DFT results

TlGa₂As₃ (space group No. 119), cell parameters taken from TlGa₂P₃; GGA-PBE; average nearest-neighbour interatomic distance: 2.437 Å; ⟨dNN⟩ (As site, 4-fold coordination): 2.471 Å